DFT results

| compound | symmetry | system | theory | remark | specific surface energy [J/m2] |
|---|---|---|---|---|---|
| trigonal Sn$_{2}$GeSTe$_{2}$ | P3m1 | (11$\bar{2}$0) face, d$_{slab}$ = 8.4 Å | GGA-PBEsol | - | 0.29 |
| W2Co2BAs | Pmn21 | (100) surface, 5.1 Å film | GGA-PBEsol | - | 2.87 |
| tetragonal TaSTe | I$\bar{4}$m2 | (001) face, d$_{slab}$ = 15.7 Å | PET-OMAD-S (machine-learned potential) | doubtful | 0.46 |
| tetragonal NiCuAl$_{2}$ | P4/mmm | (110) face, d$_{slab}$ = 6.2 Å | PW91 | doubtful: it includes the strain energy of another functional's geometry | 1.20 |
| rock-salt InN | Fm$\bar{3}$m | (110) face, d$_{slab}$ = 8.2 Å | PET-OMat-S (machine-learned potential) | - | 1.41 |
| MgPbCSe | R3m | (11-20) surface, 5.9 Å film | PET-OMat-S (machine-learned potential) | doubtful: the cells may differ in a second way, such as a distortion that only some of them made, so their differences needn't come from the stated change | -0.63 |
| hexagonal MgLu | P$\bar{6}$m2 | (11$\bar{2}$0) face, d$_{slab}$ = 6.5 Å | PET-MAD-S 1.6 (machine-learned potential) | - | 1.00 |
| monoclinic ZrTi$_{5}$N$_{6}$ | C2/m | (100) face, d$_{slab}$ = 6.5 Å | PET-OMat-S (machine-learned potential) | - | 1.30 |
| tetragonal Lu$_{2}$Pd$_{2}$In | P4/mbm | (100) face, d$_{slab}$ = 11.4 Å | r²SCAN | - | 1.41 |
| trigonal Al$_{3}$PAs$_{2}$ | P3m1 | (11$\bar{2}$0) face, d$_{slab}$ = 6.0 Å | r2SCAN+D3(BJ) | doubtful: it includes the strain energy of another functional's geometry | 1.10 |
| cubic FeCo$_{3}$ | Pm$\bar{3}$m | (111) face, d$_{slab}$ = 8.0 Å | vdW-DF-cx | doubtful: it includes the strain energy of another functional's geometry | 2.88 |
| tetragonal ZrGa$_{3}$ | I4/mmm | (100) face, d$_{slab}$ = 7.7 Å | GGA-PBE | doubtful: the cell isn't fully relaxed | 1.45 |
| tetragonal ordered Mg$_{0.8}$Cd$_{0.2}$S | I$\bar{4}$m2 | (100) face, d$_{slab}$ = 6.0 Å | PET-OMAD-S (machine-learned potential) | - | 0.60 |
| hexagonal Ag$_{2}$GaSn | P$\bar{6}$m2 | (11$\bar{2}$0) face, d$_{slab}$ = 9.7 Å | r²SCAN | doubtful: it includes the strain energy of another functional's geometry | 0.34 |
| orthorhombic ordered Sn$_{0.5}$Ge$_{0.5}$O$_{2}$ | Cmmm | (010) face, d$_{slab}$ = 16.4 Å | rigid-ion Morse (force field) | - | 1.91 |
| orthorhombic SrCaGe | Pnma | (001) face, d$_{slab}$ = 13.8 Å | SevenNet-l3i5 (machine-learned potential) | - | 0.38 |